Simulation summary

According to r2SCAN, Na4LiRuO4 (space group #5) has a net magnetization of 0.30 μB/atom. At the HSE06 level, an aluminum dopant on a silicon site in Mn2Ni3Si (space group #194) (on 1 of 6 sublattice sites) shows a substitution energy of 0.51 eV. At the PBEsol level, the ordered Ta0.2Nb0.8(001) surface (space group #87) (d_slab = 4.9 Å) shows a work function of 3.78 eV. According to r2SCAN, the Pd5Au2Te(100) surface (space group #139) (d_slab = 10.2 Å) has a work function of 4.88 eV.